We ran r²SCAN on a (11̄1) slab of triclinic WTe₃O₁₂ in P1̄, #2 (remark: may be polar) and found that its surface energy γ is 1.25 J m-2. When a (211) slab of cubic Pt₃Sb in Pm3̄m, #221 is calculated with r²SCAN (remark: perhaps lowered by a distortion), the surface energy γ is 0.47 J m-2.